- aqueous [Bi(NH3)3(H2O)5]³⁺, distorted dodecahedral, singlet: B3LYP-D4/C-PCM with no outer waters d_min(Bi–NH3) 2.422 angstrom, longest Bi–ammine bond length 2.438 angstrom, shortest Bi–O(aqua) bond length 2.627 angstrom, maximum Bi–O(water) bond length 2.852 angstrom